DFT (r2SCAN) gives Rh5ZrY4(110) (P4/mmm) a H2O adsorption energy (r2SCAN) of -0.96 eV, a NH3 adsorption energy (r2SCAN) of -1.04 eV and a r²SCAN relative adsorption energy ΔΔE_ads(H2O − NH3) of 0.081 eV.
DFT (r2SCAN) gives the (011) surface of MnP-type NiSi (Pnma) a H2O adsorption energy (r2SCAN) of -0.61 eV, a NH3 adsorption energy (r2SCAN) of -1.19 eV and a r²SCAN relative adsorption energy ΔΔE_ads(H2O − NH3) of 0.575 eV.
DFT (r2SCAN) predicts that BiPr3O6(21-31) (R-3) has a H2O adsorption energy (r2SCAN) of -1.16 eV.
DFT (r2SCAN) predicts that AlW2B2(010) (Cmmm) (slab: large) has a H2O adsorption energy (r2SCAN) of -0.69 eV.
DFT (r2SCAN) predicts that Ga3Co2Fe(110) (P4/mmm) has a H2O adsorption energy (r2SCAN) of -0.52 eV, a NH3 adsorption energy (r2SCAN) of -0.90 eV and a r²SCAN relative adsorption energy ΔΔE_ads(H2O − NH3) of 0.381 eV.
DFT (r2SCAN) predicts that RuVP(210) (Pnma) has a H2O adsorption energy (r2SCAN) of -0.97 eV, a NH3 adsorption energy (r2SCAN) of -1.28 eV and a r²SCAN relative adsorption energy ΔΔE_ads(H2O − NH3) of 0.306 eV.
DFT (r2SCAN) gives MoTaN(001) (P4/nmm) a H2O adsorption energy (r2SCAN) of -0.71 eV, a NH3 adsorption energy (r2SCAN) of -0.93 eV and a r²SCAN relative adsorption energy ΔΔE_ads(H2O − NH3) of 0.221 eV.
DFT (r2SCAN) gives Ru3Co(0001) (P63/mmc) a H2O adsorption energy (r2SCAN) of -0.48 eV, a NH3 adsorption energy (r2SCAN) of -0.97 eV and a r²SCAN relative adsorption energy ΔΔE_ads(H2O − NH3) of 0.491 eV.
DFT (r2SCAN) gives RhW(100) (Pmma) (slab: large) a H2O adsorption energy (r2SCAN) of -0.70 eV, a NH3 adsorption energy (r2SCAN) of -1.11 eV and a r²SCAN relative adsorption energy ΔΔE_ads(H2O − NH3) of 0.41 eV.
DFT (r2SCAN) gives Ir4Ru(121) (I4/m) a H2O adsorption energy (r2SCAN) of -0.65 eV, a NH3 adsorption energy (r2SCAN) of -1.20 eV and a r²SCAN relative adsorption energy ΔΔE_ads(H2O − NH3) of 0.553 eV.
DFT (r2SCAN) gives L12 Rh3Hf(111) a H2O adsorption energy (r2SCAN) of -0.89 eV, a NH3 adsorption energy (r2SCAN) of -1.17 eV and a r²SCAN relative adsorption energy ΔΔE_ads(H2O − NH3) of 0.28 eV.
DFT (r2SCAN) predicts that Co3Fe2Ge(11-20) (P-3m1) (slab: large) has a H2O adsorption energy (r2SCAN) of -0.52 eV, a NH3 adsorption energy (r2SCAN) of -0.85 eV and a r²SCAN relative adsorption energy ΔΔE_ads(H2O − NH3) of 0.33 eV.
DFT (r2SCAN) gives the (0001) surface of Ru3Os (P63/mmc) a H2O adsorption energy (r2SCAN) of -0.61 eV, a NH3 adsorption energy (r2SCAN) of -1.12 eV and a r²SCAN relative adsorption energy ΔΔE_ads(H2O − NH3) of 0.511 eV.
DFT (r2SCAN) predicts that CuTbSi2 (Cmcm) has a H2O adsorption energy (r2SCAN) of -0.87 eV, a NH3 adsorption energy (r2SCAN) of -1.09 eV and a r²SCAN relative adsorption energy ΔΔE_ads(H2O − NH3) of 0.221 eV.
DFT (r2SCAN) predicts that Cu3Pm(0001) (P63/mmc) (slab: large) has a H2O adsorption energy (r2SCAN) of -0.90 eV, a NH3 adsorption energy (r2SCAN) of -0.95 eV and a r²SCAN relative adsorption energy ΔΔE_ads(H2O − NH3) of 0.052 eV.
DFT (r2SCAN) predicts that the (110) surface of W7Mo (Im-3m) has a H2O adsorption energy (r2SCAN) of -0.67 eV, a NH3 adsorption energy (r2SCAN) of -1.09 eV and a r²SCAN relative adsorption energy ΔΔE_ads(H2O − NH3) of 0.425 eV.
DFT (r2SCAN) gives the (10-11) surface of Sm2Fe4Co13 (R3m) a H2O adsorption energy (r2SCAN) of -0.15 eV, a NH3 adsorption energy (r2SCAN) of -0.64 eV and a r²SCAN relative adsorption energy ΔΔE_ads(H2O − NH3) of 0.487 eV.
DFT (r2SCAN) gives Ru2SrGe2B(001) (P4/mmm) a H2O adsorption energy (r2SCAN) of -0.83 eV, a NH3 adsorption energy (r2SCAN) of -0.69 eV and a r²SCAN relative adsorption energy ΔΔE_ads(H2O − NH3) of -0.136 eV.
DFT (r2SCAN) gives Al2Mo3Nb3(10-11) (R32) a H2O adsorption energy (r2SCAN) of -0.92 eV, a NH3 adsorption energy (r2SCAN) of -1.12 eV and a r²SCAN relative adsorption energy ΔΔE_ads(H2O − NH3) of 0.199 eV.
DFT (r2SCAN) gives bcc W(110) a H2O adsorption energy (r2SCAN) of -0.66 eV, a NH3 adsorption energy (r2SCAN) of -1.07 eV and a r²SCAN relative adsorption energy ΔΔE_ads(H2O − NH3) of 0.401 eV.
DFT (r2SCAN) predicts that AgCu7 (Pmmm) has a H2O adsorption energy (r2SCAN) of -0.50 eV, a NH3 adsorption energy (r2SCAN) of -0.76 eV and a r²SCAN relative adsorption energy ΔΔE_ads(H2O − NH3) of 0.264 eV.
DFT (r2SCAN) gives Ir2Bi5O12(10-1) (C2/m) a H2O adsorption energy (r2SCAN) of -0.72 eV, a NH3 adsorption energy (r2SCAN) of -0.58 eV and a r²SCAN relative adsorption energy ΔΔE_ads(H2O − NH3) of -0.145 eV.
DFT (r2SCAN) gives PdNi8Mg2Pr(0001) (R-3m) a H2O adsorption energy (r2SCAN) of -0.91 eV, a NH3 adsorption energy (r2SCAN) of -1.06 eV and a r²SCAN relative adsorption energy ΔΔE_ads(H2O − NH3) of 0.153 eV.
DFT (r2SCAN) gives gamma-AgMgSb(100) a H2O adsorption energy (r2SCAN) of -0.81 eV, a NH3 adsorption energy (r2SCAN) of -0.97 eV and a r²SCAN relative adsorption energy ΔΔE_ads(H2O − NH3) of 0.158 eV.
DFT (r2SCAN) predicts that the (110) surface of β-NiZn (Pm-3m) has a H2O adsorption energy (r2SCAN) of -0.31 eV, a NH3 adsorption energy (r2SCAN) of -0.72 eV and a r²SCAN relative adsorption energy ΔΔE_ads(H2O − NH3) of 0.41 eV.
DFT (r2SCAN) gives GaNbCo2(110) (Fm-3m) a H2O adsorption energy (r2SCAN) of -1.03 eV, a NH3 adsorption energy (r2SCAN) of -1.28 eV and a r²SCAN relative adsorption energy ΔΔE_ads(H2O − NH3) of 0.248 eV.
DFT (r2SCAN) predicts that AlMo2Ge3 (P1) has a H2O adsorption energy (r2SCAN) of -0.86 eV, a NH3 adsorption energy (r2SCAN) of -1.28 eV and a r²SCAN relative adsorption energy ΔΔE_ads(H2O − NH3) of 0.416 eV.
DFT (r2SCAN) gives the (0001) surface of ThCo5 (P6/mmm) a H2O adsorption energy (r2SCAN) of -0.84 eV.
DFT (r2SCAN) gives AgBa (Pnma) a H2O adsorption energy (r2SCAN) of -0.75 eV, a NH3 adsorption energy (r2SCAN) of -0.54 eV and a r²SCAN relative adsorption energy ΔΔE_ads(H2O − NH3) of -0.211 eV.
DFT (r2SCAN) gives Ni15O16(10-14) (R-3m) a H2O adsorption energy (r2SCAN) of -0.74 eV, a NH3 adsorption energy (r2SCAN) of -0.96 eV and a r²SCAN relative adsorption energy ΔΔE_ads(H2O − NH3) of 0.224 eV.
DFT (r2SCAN) gives CuRhZr2(110) (Fm-3m) (slab: large) a H2O adsorption energy (r2SCAN) of -0.95 eV, a NH3 adsorption energy (r2SCAN) of -1.16 eV and a r²SCAN relative adsorption energy ΔΔE_ads(H2O − NH3) of 0.208 eV.
DFT (r2SCAN) gives Al2AgPr(02-21) (R-3m) a H2O adsorption energy (r2SCAN) of -0.91 eV, a NH3 adsorption energy (r2SCAN) of -0.95 eV and a r²SCAN relative adsorption energy ΔΔE_ads(H2O − NH3) of 0.033 eV.